Simulation summary

* Ir<sub>5</sub>Pt (Cmmm, orthorhombic), +1% isotropic strain within the (001) plane: DFT-r2SCAN longest Ir bond length in the first coordination shell 2.797 Å, out-of-plane strain ε<sub>⊥</sub> for the (001) orientation -0.835 %